| compound | symmetry | case | theory | computed widest band gap in the vicinity of the Fermi level [eV] | computed gap between the highest occupied and lowest unoccupied levels [eV] | lab value |
|---|---|---|---|---|---|---|
| ZnTe | P6422, #181 | Mg replacing Zn (Mg_Zn), 1 in every 12 substituted | HSE12s | 1.505 | 1.505 | undoped ZnTe (cubic, F-43m): band gap 2.2 eV (298 K) |